DFT results

Crystal  Symmetry  Method  net spin moment [Bohr magnetons per atom]
γ-NiB$_4$O$_7$  -  r²SCAN+U  0.0
CrSn$_2$O$_5$  P$\bar{1}$, triclinic  r²SCAN+U  0.0
NpNb$_2$O$_8$  C2/m, monoclinic  DFT (r2SCAN)  0.0
Eu$_2$HI$_2$F  P$\bar{4}$m2, tetragonal  r²SCAN+rVV10  2.3
Cs$_3$Pu$_3$SbSe$_8$  R$\bar{3}$m, rhombohedral  r²SCAN+rVV10  0.9
ZnMnTe$_2$  R3m, rhombohedral  r²SCAN+rVV10  0.0
NiIn$_2$Te$_4$  P1, triclinic  r²SCAN+rVV10  0.0
Ti$_5$Mn$_4$Pd  P4/mmm, tetragonal  DFT (r2SCAN)  0.0
K$_2$CoPt$_2$S$_4$  C2/m, monoclinic  DFT (r2SCAN)  0.0
Cs$_2$InNpBr$_6$  Pmmn, orthorhombic  r²SCAN+U  0.4
AgRh(PO$_4$)$_2$  P$\bar{1}$, triclinic  DFT (r2SCAN)  0.2
Ti3IrTe6  R-3  DFT (r2SCAN)  0.0
CrFe2Pt  I-4m2  DFT (r2SCAN)  0.7
Mn$_2$Pd$_9$Ag  P4/mmm, tetragonal  DFT (r2SCAN)  0.0
Ca4FeO5  C2/m  r²SCAN+U  0.0
ordered Ba$_{2.5}$Sr$_{2.5}$Mg  C2/m, monoclinic  DFT (r2SCAN)  0.0
MgPuBr$_6$  P$\bar{3}$1m, trigonal  r²SCAN+rVV10  0.0
SrPuCl$_6$  R$\bar{3}$, rhombohedral  r²SCAN+rVV10  0.5
Gd2CoSn4  Amm2  DFT (r2SCAN)  0.0
Sr$_2$Np$_2$O$_7$  P2$_1$/m, monoclinic  r²SCAN+U  0.0
Fe3Sn2S2  R-3m  DFT (r2SCAN)  1.1
Y$_2$CuGe$_2$O$_8$  Cm, monoclinic  r²SCAN+U  0.0
Gd7Pt3  P63mc  DFT (r2SCAN)  5.5
TiVMnN  I4mm, tetragonal  DFT (r2SCAN)  0.2
LaEuPd$_2$As$_2$  P$\bar{3}$m1, trigonal  DFT (r2SCAN)  0.0
SrMnIrGe$_2$  I$\bar{4}$m2, tetragonal  DFT (r2SCAN)  0.0
KBaPuBr$_6$  P4$_2$nm, tetragonal  r²SCAN+U  0.6
MoFe$_4$Al$_3$  P4/mmm, tetragonal  DFT (r2SCAN)  0.0
Zr$_3$Au$_4$Ga$_2$  C2/m, monoclinic  DFT (r2SCAN)  0.0
Rb$_2$Pu$_3$TiO$_{12}$  R$\bar{3}$m, rhombohedral  DFT (r2SCAN)  0.0
Ba$_3$AgBi$_6$Se$_{13}$  P2$_1$/m, monoclinic  r²SCAN+rVV10  0.0
Eu$_3$SbO$_7$  Cmcm, orthorhombic  DFT (r2SCAN)  1.6